crystal	space group	method	calculated bandgap [eV]
AgPbSeF	P4/nmm	HSE06	2.01